Calculated properties

r2SCAN meta-GGA gives AuSbO3 [No. 12] a mean Bader charge (Au) of 0.52 e, a mean Bader charge (Sb) of 3.03 e and a mean Bader charge (O) of -1.18 e.
r2SCAN+rVV10 predicts that TlZnPuTe3 [No. 63] has an energy of formation of -0.9 eV/atom.
r2SCAN meta-GGA gives Ti2MoIn [No. 123] a mean interband ε2 from 800 to 2500 nm of 26.
r2SCAN meta-GGA gives Ba3Pa2As2O5 [No. 139] a volume of 23 Å³/atom.
r2SCAN+rVV10 predicts that AuBi2As [No. 160] has a colour CIELAB (L*) of 90, a colour CIELAB (a*) of 1, a colour CIELAB (b*) of -1 and a colour CIELAB (C*) of 2.
r2SCAN meta-GGA predicts that YHfGe4 [No. 38] has an electrons per atom (filled shells, Ge 4p) of 2.7 and a band centre from the Fermi level (filled shells, Ge 4p) of -3.19 eV.
r2SCAN meta-GGA predicts that AgPdO3 [No. 65] has a mean Bader basin volume (Ag) of 15.2 Å³, a mean Bader basin volume (Pd) of 11.4 Å³ and a mean Bader basin volume (O) of 10.7 Å³.
r2SCAN meta-GGA gives NaGdGe2O6 [No. 15] a nearest neighbours (Ge–O) of 1.72 Å, a nearest neighbours (Gd–O) of 2.20 Å and a nearest neighbours (Na–O) of 2.41 Å.